gaseous Ge(OH)(OtBu)⁻, doublet, anion of: (tert-butoxo)(hydroxo)germanium
functional: ωB97X-D3(BJ)
zero-point vibrational energy: 3.752 eV

solid ruthenium formation via RuF5(g) + 5/6 (CH3)2NNH2(g) → Ru(s) + 5/3 HCN(g) + 5 HF(g)
functional: ωB97M(2) with measured sublimation enthalpies
remark: the same calculation in ωB97M-V missed its lab check
ΔH_298K for the reaction: -3.87 eV

freestanding (100)-oriented ZrO2 thin film 6 cation layers thick, cut from the ferroelectric orthorhombic Pca2_1 phase, polar axis ∥ c, surface O-to-F exchange (2 F per O) at a coverage of 2 exchanged O per 26 Å² on each face
functional: r2SCAN+rVV10
remark: not checked against measurements
relative change in interlayer spacing from the bulk value for cation layers 1 and 2 (layer 1 at the surface, mean of the two faces): 1.0 %
relative change in interlayer spacing from the bulk value for cation layers 2 and 3 (layer 1 at the surface, mean of the two faces): 0.0 %
relative change in interlayer spacing from the bulk value for cation layers 3 and 4 (layer 1 at the surface, mean of the two faces): 0.0 %

InGaZnO4:Ce (R3m, 25% substitution on the In site, [Ce] = 3.1×10²¹ cm⁻³), non-SOC calculation, crystal with distinct Ga and Zn layers, ordered array of charge-neutral dopants, undoped lattice constants from r2SCAN
functional: HSE06 on r2SCAN geometries
remark: not checked against measurements; other states lie between the host-like edges
calculated Eg between filled and empty bands (doped supercell, sampled k-points): 0.275 eV

gaseous disilazane, N atom (bonded to H and 2 Si), isolated molecule
functional: r2SCAN+rVV10
length of the N–H bond: 1.01 Å
length of the N–Si bond: 1.72 Å

gas-phase reaction Ti(hmds)(OMe)3 → Ti(OMe)3 + hmds, hmds: bis(trimethylsilyl)amido
functional: r2SCAN-D4//PBE0-D3(BJ)
remark: not checked against measurements
bond dissociation enthalpy at 298 K: 374.5 kJ mol⁻¹

Cl replacing Ir at the coincidence heterointerface of IrAl(110) and the Ta-terminated (0001) face of WC-prototype TaN, solute occupying the most open Ir site, one per 1.14 nm², surface cells matched 9:16, rotated by 5.9°, TaN strained -0.4% and -4.2%
functional: r²SCAN
remark: not checked against measurements; an idealized interface, with no sites tried inside the TaN
E_seg vs. substitutional solute in bulk IrAl (E_seg < 0: segregation favored): -1.59 eV

amorphous InGaZnO4, O atom (bonded to 1 In, 2 Ga and 1 Zn at 1.89 to 2.18 Å), defect-free, quenched sample 6
functional: HSE06 on r2SCAN geometries
remark: such values missed their lab check; a learned potential made the glass
¹⁷O quadrupole coupling constant (C_Q): 2.33 MHz

amorphous InGaZnO_x (In/Ga/Zn molar ratio 1/1/4), O atom (neighbours Zn at 1.95 Å (which has 4 O), Zn at 1.96 Å (5 O), In at 2.13 Å (5 O); 2.34 Å from the defect) at interstitial H (charge -1; as H on metal; nearest metals Zn at 1.7 Å, Zn at 1.8 Å, Zn at 2.2 Å, Zn at 2.7 Å and Zn at 2.9 Å)
functional: HSE06 on r2SCAN geometries
remark: such values missed their lab check; a learned potential made the glass; usually not the lowest form at this charge
¹⁷O quadrupole coupling constant (C_Q): 2.61 MHz
η (EFG): 0.40

cobalt metal (Co) (P6_3/mmc), (0001) cleavage through a layer of substitutional Mg on Co sites, magnesium sheet concentration 4.78/nm², equivalent to 1 in every 4 primitive planar cells, neutral supercell, split at an interlayer distance of 1.98 Å
functional: GGA-PBEsol
cleavage stress σ at an opening of 2.2 Å (unrelaxed): 5.82 GPa

a single Cu adatom at a close-packed step, with Mg in every second site of its edge, of Cu(100)
functional: GGA-PBEsol
remark: the same calculation in r2SCAN+rVV10 missed its lab check on barriers; the adatom is metastable, as it's lower once it enters or rearranges the surface; the added element's arrangement is assumed
terrace migration energy for hopping, upper terrace: 0.642 eV
Ea for hopping along the step foot: 0.581 eV
step-edge crossing barrier for a downward hop, referenced to the adatom at the upper edge: 0.741 eV
Ehrlich–Schwoebel barrier for hopping (step-descent saddle energy minus terrace saddle energy): 0.224 eV
activation energy for step descent via the exchange mechanism, starting at the upper edge: 0.207 eV
additional step-edge barrier for exchange descent, taken as descent saddle energy minus terrace saddle energy: -0.311 eV

pair of neutral F and Co atoms in vacuum, lowest-lying state found, measured from the free-atom dissociation limit
functional: scalar-relativistic r2SCAN
remark: not checked against measurements; r2SCAN's free Co atom has a configuration that isn't the lowest in CCSD(T)
interaction potential at an internuclear distance of 1.3 Å: 0.687 eV
interaction potential at an internuclear distance of 1.4 Å: -2.023 eV
interaction potential at an internuclear distance of 1.5 Å: -3.586 eV

the gas-phase abstraction SiCl(CH3)3 + H → SiCl(CH2)(CH3)2 + H2
functional: transition-state theory with Eckart tunneling on CCSD(T)//ωB97X-D3(BJ)
remark: this method's rates of abstraction were about tenfold off measurements
log10 of the bimolecular rate constant in cm³/(molecule·s) at 100 °C (high-pressure limit): -15.8
log10 of the bimolecular rate constant in cm³/(molecule·s) at 200 °C (high-pressure limit): -14.7
log10 of the bimolecular rate constant in cm³/(molecule·s) at 300 °C (high-pressure limit): -14.0
log10 of the bimolecular rate constant in cm³/(molecule·s) at 400 °C (high-pressure limit): -13.4

first intermediate along the Si–N bond-breaking pathway for Si(NH2)2F-NHSiH3 (SiN_x cluster model) + HF in water, 4 further explicit waters, etchant at 1 mol/L, associative path; at this point: adduct
functional: ωB97M-V/SMD//B3LYP-D4
Wiberg bond order (WBO) of the silicon–nitrogen bond to the leaving group: 0.77
charge of the central Si in Knizia's intrinsic atomic orbital scheme: 1.86 e
intrinsic atomic orbital (IAO) charge of the departing nitrogen: -1.19 e

amorphous Si3N4 substrate covered with NH2 at 4.3 per nm² and NH at 4.3 per nm², etch step (*N)2SiF2 + HF(g) + NH3(g) → (*N)SiF3 + *NH + NH3(g) (HF breaking the Si-N back bond, with NH3 as the proton's relay; once the site has reacted with 1 HF), attack on the 1.75 Å bond of the Si with pre-reaction bonds to F (1.59, 1.61 Å) and N (1.73, 1.75 Å), in a cell of 1.16 nm²
functional: transition-state theory on RPBE//r2SCAN+rVV10
remark: r2SCAN+rVV10 missed its lab check on barriers; a lower path may exist; its edge-sharing tetrahedra may be unusually reactive; one patch of a glass that a learned potential made; one site of one small amorphous model; the surface is metastable, as it has a lower form
log10 of the elementary-step rate constant in s⁻¹ from the adsorbed state at T = 25 °C: -19.0
log10 of the elementary-step rate constant in s⁻¹ from the adsorbed state at T = 250 °C: -6.3
log10 of the elementary-step rate constant in s⁻¹ from the adsorbed state at T = 600 °C: 0.4

F-terminated α-Al2O3(0001) (10.2 F/nm²), ligand transfer F* + HCl → Cl* + HF, which hands Cl to a top Al atom (originally bonded to 2 O and 2 F), simulation cell with a 1.37 nm² cross-section parallel to the surface
functional: r2SCAN+rVV10
remark: not checked against measurements; the starting site has a lower form
energy of adsorption before the reaction step (negative if bound): -0.45 eV
reaction energy ΔE = E(separated products) − E(separated reactants): 0.20 eV
reaction energy before product desorption, relative to the separated reactants: -0.07 eV
product desorption energy: 0.27 eV

hexafluorobutadiene adsorbed on bare β-Ga2O3(010), coverage 0.73 per nm², intact
functional: rev-vdW-DF2//r2SCAN+rVV10
remark: not checked against measurements; the surface is metastable, as it has a lower form; at best metastable, as a reacted form is lower in r2SCAN+rVV10; a bond of the surface opens
electronic adsorption energy ΔE_ads, exothermic negative: -2.35 eV

chain-C6 adsorbed on Al/Ir-terminated IrAl(110), chain-C6: a chain of bare carbon atoms
functional: RPBE//rev-vdW-DF2
remark: the same calculation in rev-vdW-DF2 missed its lab check
energy of formation from CH4(g) and H2(g): 13.06 eV

amorphous InGaZnO_x (In/Ga/Zn molar ratio 1/4/1), O atom (bonded to 3 Ga; 3.17 Å from the defect) at an O vacancy holding one H (charge -1; as H on metal; the missing O was bonded to 3 Ga; nearest metals Ga at 1.5 Å, Ga at 1.6 Å, Ga at 2.1 Å, Ga at 2.7 Å and Ga at 3.4 Å)
functional: r²SCAN
remark: not checked against measurements; a learned potential made the glass; metals trap two of the electrons, and in HSE06 such forms are almost never as stable as charge +1; without the cell's charged background, about 0.2 eV higher per unit of positive charge; with the core hole its sign may differ
initial-state O 1s core-level shift (CLS) from the mean O binding energy in the defect-free film: 0.21 eV
O 1s binding energy shift without final-state effects, relative to the same atom in the absence of the defect: -0.01 eV

pair of neutral C and Ru atoms in vacuum, lowest-lying state found, measured from the free-atom dissociation limit
functional: scalar-relativistic r2SCAN
remark: not checked against measurements
interaction potential at an internuclear distance of 1 Å: 25.28 eV
interaction potential at an internuclear distance of 1.1 Å: 10.75 eV
interaction potential at an internuclear distance of 1.2 Å: 2.466 eV
interaction potential at an internuclear distance of 1.3 Å: -2.195 eV
interaction potential at an internuclear distance of 1.4 Å: -4.663 eV

amorphous HfO2 with a starting OH coverage of 6.7 nm⁻² and an adsorbed HCl loading of 3.3 nm⁻², simulation cell with a 1.20 nm² cross-section parallel to the surface
functional: r2SCAN+rVV10
remark: a rebuilt layer, which a real surface needn't reach; from a provisional projection; one patch of a glass that a learned potential made
mean ICOHP in the starting surface of the oxygen–hafnium back bonds that remain intact, surface O subsequently bonded to 1 added H: -4.34 eV
back-bond strength as mean ICOHP after modification, intact O–Hf bonds of surface O bonded to 1 added H: -2.43 eV

reaction Co(iPr-dad)2* → Co(CH3CH(CH3)NCHCHNC(CH3)CH3)(iPr-dad)* + H* on Al/Co-terminated CoAl(110), iPr-dad: 1,4-diisopropyl-1,4-diazabutadiene
functional: r2SCAN+rVV10//rev-vdW-DF2
remark: this method puts whole depositions too far uphill; the energy of spin polarization is rev-vdW-DF2's; the program warned about an electronic state; the slab's lower magnetic state isn't used
reaction energy relative to isolated adsorbed species, without coadsorbate interactions: -2.30 eV

the reaction CC(O)O* → CO2* + C* on Ir(111)
functional: harmonic transition-state theory on rev-vdW-DF2
remark: this method missed its lab check on barriers
log10 kf(200 °C) in s⁻¹: 8.1
log10 kf(300 °C) in s⁻¹: 9.1
log10 kf(400 °C) in s⁻¹: 9.8
log₁₀(k_−1/s⁻¹), reverse step, per site with θ = 1 for each reacting adsorbate, T = 300 °C: 4.7

Ru single atom + 2 V_S2 (adjacent columns) in free-standing 1H-WS2 monolayer, TS for passing through the sheet
functional: r2SCAN+rVV10
remark: the spin state depends on the k-mesh
atomic moment of ruthenium by Hirshfeld analysis: 0.52 μ_B
total spin moment M_tot: 0 μ_B